According to r2SCAN+rVV10, Al(HPO4)(H2PO4)·H2O (space group P2_1/c) has an elastic constant (C46) of 6.2 GPa.

According to r2SCAN, Sr2Pd4Zn3Al (space group P-4m2) has an elastic constant (C11) of 114 GPa, an elastic constant (C12) of 51.7 GPa, an elastic constant (C13) of 75.8 GPa, an elastic constant (C33) of 114 GPa, an elastic constant (C44) of 27.5 GPa and an elastic constant (C66) of 18.0 GPa.